Computed values

| crystal | symmetry | system | theory | (+1/0) charge transition level below the CBM [eV] |
|---|---|---|---|---|
| PbSb2O6-type calcium metaantimonate | P-31m, No. 162 | W replacing Sb | r²SCAN with HSE06 band edges | 0.94 |